Simulation summary

r2SCANh predicts that triclinic Ag1 Li16 S32 Tl15 Zn16 [P1] has a formation energy from the elements of -0.95 eV atom⁻¹.
HSE06 hybrid DFT predicts that Ti3SnO8 [P2] has a smallest vertical energy difference, up to 5 eV, between the electron band and the next band near the conduction band edge in HSE06 of 0.39 eV.
r2SCAN meta-GGA gives tetragonal B1 Cu1 Hg2 Se4 [I-42m] (face: (0 0 1)) a Wulff-shape surface energy Σγ_hkl A_hkl/ΣA_hkl of 0.17 J/m2, a Wulff area ratio A_{hkl}/A_total for the dominant form of 86 %, a flatness of the crystal's equilibrium form of 1.2, an elongation of the Wulff polyhedron of 1, a degree of sphericity of the equilibrium crystal habit of 0.88 and a formation energy of a 5 nm nanoparticle of -0.135 eV atom⁻¹.
RPBE predicts that the (11-23) face of hexagonal Mg9 Si5 [P6_3/m] has an E_ads(C) from RPBE of 2.13 eV.